DFT results

Crystal  Case  Theory  Spin population summed over all Be atoms [electrons]  Spin population summed over all Ga atoms [electrons]  Spin population summed over all In atoms [electrons]  Spin population summed over all O atoms [electrons]
monoclinic gallia  Be(Ga)–In(Ga) pair, charge +1, spin 1, on the Ga site with 4 O at a mean 1.84 Å and the Ga site with 6 O at a mean 2.00 Å, about C1 symmetry  HSE  -0.01  -0.03  0.00  2.05